Calculations on SrPtPoO6 (P312, trigonal) with r²SCAN shifted to the HSE06 gap yield a n⊥c (λ = 589 nm) of 2.70 and a refractive index along the c axis at 589 nm of 2.11. With r²SCAN+rVV10 shifted to the HSE06 gap, we obtain for KInSbH (R3m, rhombohedral) a n⊥c (λ = 589 nm) of 3.35 and a refractive index along the c axis at 589 nm of 2.63. With r²SCAN shifted to the HSE06 gap, we obtain for KSi2N3 (Cmc21, orthorhombic) an a-axis refractive index at 589 nm of 2.09, a refractive index at 589 nm for light polarized along b of 1.99 and a refractive index along the c axis at 589 nm of 2.00. Calculations on MoTe3 (P21/c, monoclinic) with r²SCAN+rVV10 shifted to the HSE06 gap yield a refractive index at 589 nm normal to the bc plane of 3.53, a refractive index at 589 nm for light polarized along b of 4.48 and a refractive index along the c axis at 589 nm of 4.66. Calculations on LaSbO4 (P21/c, monoclinic) with r²SCAN shifted to the HSE06 gap yield a refractive index at 589 nm for light polarized along b of 1.90, a principal refractive index at 589 nm (11° from a) of 1.91 and a refractive index (589 nm, 30° from c) of 1.94. Calculations on HgIrF6 (R-3) with r²SCAN shifted to the HSE06 gap yield a n⊥c (λ = 589 nm) of 1.89 and a refractive index along the c axis at 589 nm of 2.06. Calculations on Bi6MnSe10 (R-3m, rhombohedral) with r²SCAN+rVV10 shifted to the HSE06 gap yield a n⊥c (λ = 589 nm) of 5.62 and a refractive index along the c axis at 589 nm of 4.87. With r²SCAN+U+rVV10 shifted to the HSE06 gap, we obtain for TlNiFe2Cl8 (Cm) a refractive index at 589 nm for light polarized along b of 1.99, a principal refractive index at 589 nm (37° from a) of 2.01 and a refractive index (589 nm, 28° from c) of 2.04.